Simulation summary

Compound; Space group; System; Method; Result
Pd2TeSe3; Pc; -; r2SCAN; density of states N(E) averaged over approximately EF ± 0.4 eV 0.567 states/eV per atom
Sr12Ag2TlIn; Cmmm; -; HSE06; density of states N(E) averaged over approximately EF ± 0.4 eV 0.696 states/eV per atom
Ta3PtS4Te4; R3m; -; LDA; density of states N(E) averaged over approximately EF ± 0.4 eV 0.621 states/eV per atom
MgCu7S5Se3; P3m1; -; HSE06; density of states N(E) averaged over approximately EF ± 0.4 eV 0.611 states/eV per atom
Nb3Ru5Co4; Pmmm; -; PBEsol; "density of states N(E) averaged over approximately EF ± 0.4 eV 1.062 states/eV per atom; shear modulus (VRH average) 135.7 GPa; polycrystalline Young's modulus (Hill) 350.3 GPa; ν (Hill average) 0.291; isotropic aggregate VP 6.539 km s⁻¹; transverse sound velocity vt of the polycrystalline aggregate 3.552 km s⁻¹"
NbTa3C2; C2/m; +3% (001) biaxial strain; PBEsol; "density of states N(E) averaged over approximately EF ± 0.4 eV 0.321 states/eV per atom; strain energy 36.12 meV per atom; mean biaxial stress (tension positive) 13.66 GPa"
LaY5As6; C2/m; -1% biaxial strain in the (010) plane; r2SCAN; "density of states N(E) averaged over approximately EF ± 0.4 eV 0.088 states/eV per atom; strain energy 2.798 meV per atom; mean biaxial stress (tension positive) -1.723 GPa"
FeMnCo2Pt8; P-31m; -; HISS; "density of states N(E) averaged over approximately EF ± 0.4 eV 0.379 states/eV per atom; spin polarisation near the Fermi level -32.09 %; largest single-site spin moment (m_max) 4.263 Bohr magnetons"
Ta2SnS6; C2/m; -; SG4; density of states N(E) averaged over approximately EF ± 0.4 eV 0.161 states/eV per atom
Sc8SnP6; R-3; pressure: 1.5 GPa; PBEsol; "density of states N(E) averaged over approximately EF ± 0.4 eV 0.607 states/eV per atom; shear modulus (VRH average) 29.81 GPa; polycrystalline Young's modulus (Hill) 77.30 GPa; elastic modulus C11 108.5 GPa; elastic modulus C12 51.19 GPa; elastic modulus C13 55.57 GPa"
Nb3GeO6; P6322; -0.8% (0001) biaxial strain; LDA; density of states N(E) averaged over approximately EF ± 0.4 eV 0.414 states/eV per atom
AuPAs; P213; -; r2SCAN; "density of states N(E) averaged over approximately EF ± 0.4 eV 0.417 states/eV per atom; shear modulus (VRH average) 37.30 GPa; polycrystalline Young's modulus (Hill) 100.5 GPa; elastic modulus C11 169.5 GPa; elastic modulus C12 80.64 GPa; elastic modulus C44 33.18 GPa"
Ga2GeTe; Pmn21; -; PBEsol; "density of states N(E) averaged over approximately EF ± 0.4 eV 0.065 states/eV per atom; energy relative to the I-42d ordering 34.91 meV per atom"
Y8AsPS4; Amm2; -; PBEsol; density of states N(E) averaged over approximately EF ± 0.4 eV 0.569 states/eV per atom
Sr2PtAuGa12; I4/mmm; -; LDA; density of states N(E) averaged over approximately EF ± 0.4 eV 0.293 states/eV per atom
Ti2FeNi9; P4/mmm; -; r2SCAN; "density of states N(E) averaged over approximately EF ± 0.4 eV 0.419 states/eV per atom; spin polarisation near the Fermi level -42.91 %; largest single-site spin moment (m_max) 3.336 Bohr magnetons"